Computed values

formula  space group  theory  result  lab value
Sn2In2Ba3Br2  P6_3/mmc  PBEsol  total magnetic moment per atom 0.00 μB/atom  -
NbTaK2O6  R3  HSE06  computed bandgap 5.77 eV  KTa0.5Nb0.5O3 (alloy): band gap = 3.6 eV
La3Ga3V2O12  Ia-3d  r²SCAN  calculated density 5.95 g cm⁻³; signed distance to the hull of all other phases (positive above) 9 meV/atom; atomisation energy per atom 6.09 eV per atom  -
ZnBeGe2N4  I-4  r2SCAN+rVV10  mean atomic volume 10.2 Å^3/atom  -
SnNaSi3P4  C2/m  r2SCAN+rVV10  formation energy per atom -0.26 eV per atom  -
Sc6Pb2N3S2  R-3m  r²SCAN  calculated density 6.07 g cm⁻³; atomisation energy per atom 5.53 eV per atom; DOS at E_F 0.301 per eV per atom  -
NaPtRhO4  Pnma  r²SCAN  K_0 165 GPa  -
thorium titanate  C2/m  r2SCAN+rVV10  K_0 164 GPa  -